First-principles data

[rVV10] CoTiCl6 [R3]: elastic stiffness constant C44 = 6.52 GPa, highest spin moment of any atom = 2.466 μ_B, Voigt-Reuss-Hill Poisson ratio ν_VRH = 0.270
[GFN1-xTB (tight binding)] Si2CGe [P3m1], under biaxial strain of -0.5% in the (0001) plane: average DOS within approximately ±0.4 eV of the Fermi level = 0.125 states/eV per atom